First-principles data

Crystal, Symmetry, System, Theory, Remark, Result
Cs3RbK2Bi2, P3m1, "neutral Bi vacancy (next to 5 Cs, 3 K and 3 Rb), 32-atom cell", DFT-PBEsol, -, density of electronic states g(E) within roughly 0.4 eV on either side of the Fermi level 0.411 states/eV per atom
Zr-Au-Al compound Zr₂AuAl₂, "P4/mbm, tetragonal", "Ag on the Au site, site fraction 1/8", N12, doubtful: it includes the strain energy of another functional's geometry, substitutional energy 1.0 eV
PbTiO₃ (lead titanium oxide), "P2₁/m, monoclinic", "neutral missing O atom (1-fold site), 30-atom cell, μi = μi(pure element)", BEEF-vdW, doubtful: it includes the strain energy of another functional's geometry, E_f 4.8 eV
chalcopyrite CuBS₂, -, "Te on the Cu site, site fraction 1/8", DFT-r2SCAN, -, calculated ε(lowest unoccupied) − ε(highest occupied) 0.052 eV
Hg2ZnSeTe2, P3m1, "neutral Hg vacancy (next to 1 Se and 3 Te), 24-atom cell", DFT-r2SCAN, -, calculated ε(lowest unoccupied) − ε(highest occupied) 0.000 eV
Mn-Co compound MnCo₄, "I4/m, tetragonal", "(101) facet, t_film = 8.7 Å", HISS, -, density of electronic states g(E) within roughly 0.2 eV on either side of the Fermi level 0.119 states/eV per atom; spin polarization near EF 88.81 %; largest local magnetic moment (spin contribution) 4.060 Bohr magnetons
L12 Ni₃In, -, -, DFT-PBEsol, -, density of electronic states g(E) within roughly 0.4 eV on either side of the Fermi level 1.142 states/eV per atom; spin polarization near EF -27.87 %; largest local magnetic moment (spin contribution) 0.247 Bohr magnetons
EuOF, R-3m, "(0001) surface, 12.8 Å film", WC, -, density of electronic states g(E) within roughly 0.2 eV on either side of the Fermi level 1.785 states/eV per atom; spin polarization near EF 100 %; largest local magnetic moment (spin contribution) 6.137 Bohr magnetons